We ran HSE06 on r2SCAN+rVV10 geometries on the 180° polarization domain wall on the (100) plane of orthorhombic ZrO₂ (space group No. 29, Pca2_1) (with the tetragonal pattern kept and the polar layers in register, strained across the polar axis by 0% along a and +3% along b) (remark: not checked against measurements) and found that its domain wall formation energy (DWE) is 112.4 mJ/m² and its wall-migration barrier for the entire wall advancing one step, each O staying in its own cation tetrahedron is 89.9 mJ/m².
When interstitial F in AuAl2 (Fm-3m) (under 1 bar each of HF and H2, if no compound forms) is calculated with r2SCAN+rVV10 on rescaled r2SCAN geometries (remark: not checked against measurements), the base-10 logarithm of the solid solubility of fluorine at 100 °C in atoms per matrix atom is -13.7, the base-10 logarithm of the solid solubility of fluorine at 400 °C in atoms per matrix atom is -9.1 and the base-10 logarithm of the solid solubility of fluorine at 800 °C in atoms per matrix atom is -6.8.